First-principles data

substitutional Re on the Ru site in amorphous Ru₄₆W₂₈N₂₆ (average over sites) was studied in r²SCAN (remark: not checked against measurements; a learned potential made the glass; only 2 sites gave a value; sites were chosen for an easy hop of the host's atom), where its binding energy to a neighbouring Ru vacancy (positive if they attract) equals -0.02 eV, its barrier to hop into a neighbouring Ru vacancy equals 1.29 eV and its activation energy of the vacancy hop relative to Ru's own (barrier difference less binding) equals 0.42 eV.

substitutional Ga on the Ru site in amorphous Ru₈₀P₂₀ (average over sites) was studied in PBEsol on r²SCAN geometries (remark: not checked against measurements; a learned potential made the glass; sites were chosen for an easy hop of the host's atom), where its binding energy to a neighbouring Ru vacancy (positive if they attract) equals 0.26 eV.